Computed values

B3PW91 run on Al3GaAs2Sb2 in C2 (remark: doubtful: it includes the strain energy of another functional's geometry) finished: alloy formation enthalpy from the I-42d parent compounds Al2AsSb and Ga2AsSb = 2.162 meV/atom